First-principles data

Formula & Symmetry & Functional & Formation energy [eV per atom] \\
\hline
W5Sn & Cmmm & PET-MAD-S 1.6 (machine-learned potential) & 0.35 \\